Calculated properties

At the MACE-MPA-0 (machine-learned potential) level, Pb₃C₂Ge in P3m1, #156 (pressure: 3 GPa) shows a volume per atom of 21.7 A^3/atom.

At the WC level, Nb₃WO₈ in P2/m, #10 (pressure: 20 GPa) shows a calculated Eg of 0.00 eV.